DFT results

Compound & Case & Method & Remark & Equilibrium charge state for any Fermi level position in the Si gap [e] \\
\hline
a Si dangling bond (backed by three O) with B in place of the Si near the interface of SiO2 on Si(110) & 4.3 Å into the amorphous SiO2 from interface 2 & r2SCAN & one site in one model; shallow levels aren't counted & 0.00 \\